DFT results

ordered BeSnP₁.₅As₀.₅ in #5, under biaxial strain of +2.4% in the (001) plane; DFT (PBEsol) (remark: doubtful); mean electronic relative permittivity: 12.08; long-wavelength refractive index (mean over directions): 3.476
barium pyrovanadate in #12; DFT (PBEsol); mean electronic relative permittivity: 3.571; long-wavelength refractive index (mean over directions): 1.890
FrCsBaSrF6 in F-43m; AM05; mean electronic relative permittivity: 2.277; long-wavelength refractive index (mean over directions): 1.509; birefringence (extraordinary less ordinary index): 0.000
Cs₂K₂ZnP₂ in #166; DFT (PBEsol) (remark: doubtful); mean electronic relative permittivity: 5.058; long-wavelength refractive index (mean over directions): 2.249
ordered Ba₀.₅Sr₀.₅Mo₀.₅W₀.₅O₄ in #119; r2SCAN meta-GGA; mean electronic relative permittivity: 2.963; long-wavelength refractive index (mean over directions): 1.721; birefringence (extraordinary less ordinary index): 0.096
Na₂SrBr₄ in #12; DFT (PBEsol); mean electronic relative permittivity: 2.905; long-wavelength refractive index (mean over directions): 1.704
ordered Cs₁.₅Rb₀.₅LiP in #6, uniaxial strain ∥ [100]: -3%; DFT (PBEsol) (remark: doubtful); mean electronic relative permittivity: 6.468; long-wavelength refractive index (mean over directions): 2.543
AlNbO4 in F-43m; EV93; mean electronic relative permittivity: 2.279; long-wavelength refractive index (mean over directions): 1.510; birefringence (extraordinary less ordinary index): 0.000
PbSe₂O₆ in #14; DFT (PBEsol); mean electronic relative permittivity: 4.624; long-wavelength refractive index (mean over directions): 2.150
KHIBr in P63mc; DFT (PBEsol); mean electronic relative permittivity: 2.615; long-wavelength refractive index (mean over directions): 1.617; birefringence (extraordinary less ordinary index): 0.315
Ba2WO5 in Pnma, +3.6% uniaxial strain along [100]; r2SCAN+D3(BJ); mean electronic relative permittivity: 4.149; long-wavelength refractive index (mean over directions): 2.037
Ba₃Sr₃S₂Se₄ in #5; DFT (PBEsol); mean electronic relative permittivity: 5.311; long-wavelength refractive index (mean over directions): 2.304
Li₂CdTiO₄ in #82; DFT (PBEsol); mean electronic relative permittivity: 3.810; long-wavelength refractive index (mean over directions): 1.952; birefringence (extraordinary less ordinary index): 0.079
Na₂Pt₂P₂S₇O in #8; r2SCAN meta-GGA; mean electronic relative permittivity: 4.698; long-wavelength refractive index (mean over directions): 2.167
CsBiTe₂ in #160; DFT (PBEsol) (remark: doubtful); mean electronic relative permittivity: 11.42; mean lattice thermal conductivity at 300 K: 1.235 W/(m K); lattice thermal conductivity across the c axis at 300 K: 1.345 W/(m K); lattice thermal conductivity along the c axis at 300 K: 1.015 W/(m K); mean lattice thermal conductivity at 300 K with a single isotope of each element: 1.239 W/(m K); long-wavelength refractive index (mean over directions): 3.379
ZrTi2O6 in Cm, at 10 GPa; AK13; mean electronic relative permittivity: 5.480; long-wavelength refractive index (mean over directions): 2.341
LiSr₂CuO₄ in #123, in the LiSr₂AgO₄ lattice; r2SCAN+D4 (remark: doubtful); mean electronic relative permittivity: 4.548; long-wavelength refractive index (mean over directions): 2.132
KInW2O8 in P-3m1; DFT (PBEsol); mean electronic relative permittivity: 2.962; long-wavelength refractive index (mean over directions): 1.721; birefringence (extraordinary less ordinary index): -0.044
LaAuO₃ in #11; DFT (PBEsol); mean electronic relative permittivity: 5.501; long-wavelength refractive index (mean over directions): 2.345
ordered Cs₁.₅K₀.₅AuAs₀.₅P₀.₅ in #6, under biaxial strain of +1% in the (001) plane; r2SCAN meta-GGA (remark: doubtful); mean electronic relative permittivity: 6.250; long-wavelength refractive index (mean over directions): 2.500
CaTlO₆I in #149, in the BaTlO₆I lattice; r2SCAN meta-GGA; mean electronic relative permittivity: 3.519; long-wavelength refractive index (mean over directions): 1.876
rubidium lithium molybdate in #82; AM05; mean electronic relative permittivity: 2.595; long-wavelength refractive index (mean over directions): 1.611; birefringence (extraordinary less ordinary index): 0.009; lowest optical phonon at the zone centre (negative if imaginary): 73.21 cm⁻¹
MgCu₂SiS₂Se₂ in #5; r2SCAN meta-GGA; mean electronic relative permittivity: 6.598; long-wavelength refractive index (mean over directions): 2.569
Sr6AsP3 in Cm; DFT (PBEsol) (remark: doubtful); mean electronic relative permittivity: 8.348; long-wavelength refractive index (mean over directions): 2.889